Calculated properties

With GW (G0W0 from PBE), we obtain for Ba2NF (P-3m1) a theoretical VBM–CBM gap of 2.19 eV.
Calculations on ordered Mg₀.₃₇₅Zn₀.₆₂₅O (Pm) with DFT-r2SCAN yield a V/N of 11.8 Å^3/atom.